Simulation summary

When Al4Se4TeS (space group Pmm2) (-3% biaxial strain in the (100) plane) is calculated with M05-2X, the calculated lowest direct band-gap energy E_dir is 5.447 eV.
When Ni3Au3Ga2 (space group Pmmm) is calculated with MACE-MPA-0 (machine-learned potential), the heat of formation is -0.15 eV per atom.
We ran MACE-MPA-0 (machine-learned potential) on Ca3La6BC2Pb3 (space group C2/m) (remark: without LO-TO splitting) and found that its top zone-centre optical mode is 368 cm⁻¹.
When Ru4Fe2NiAl7 (space group C2/m) is calculated with MS-B86bl, the calculated bandgap energy is 0.00 eV.
When Zr2B3 (space group Cmcm) is calculated with DFT (LDA), the near-Fermi-level density of states (DOS, window half-width ≈ 0.2 eV) is 0.396 states/eV per atom.
When PdAu5 (space group C2/m) (same cell size and shape as NiAu5) is calculated with DFT-r2SCAN, the mean distance to the closest neighbouring atom is 2.789 Å and the mean bond length between the Pd site and its 12 nearest neighbours is 2.845 Å.
When C14H8S6 (space group P21/c) (under 2 GPa) is calculated with r2SCAN+D4, the mh* (harmonic average over directions) is 1.847 m0.
We ran PET-OMat-S (machine-learned potential) on CoPtNi (space group P3m1) (+1.5% (11-20) biaxial strain) and found that its total energy per atom referenced to zero strain is 6.753 meV per atom and its ⟨σ∥⟩ (tension positive) is 5.564 GPa.
We ran MS-PBEl on RaBi2O6 (space group P-31m) and found that its heat of formation is -1.28 eV per atom.
When CsInMo2O8 (space group P-3m1) (uniaxial ε_[11-20] = +2.4%, ε⊥ = 0) is calculated with DFT-r2SCAN (remark: doubtful), the mh* (harmonic average over directions) is 3.500 m0.
We ran DFT (LDA) on famatinite Cu3SbS4 (space group I-42m) (+0.8% uniaxial strain along [110]) and found that its near-Fermi-level density of states (DOS, window half-width ≈ 0.2 eV) is 0.181 states/eV per atom.
When Mo3Co3Al2 (space group R32) is calculated with EAM (force field), the VRH shear modulus G is 50.19 GPa, the polycrystalline Young's modulus (Hill) is 134.4 GPa, the second-order elastic constant C11 is 218.4 GPa, the second-order elastic constant C12 is 110.7 GPa, the second-order elastic constant C13 is 106.5 GPa and the second-order elastic constant C33 is 178.0 GPa.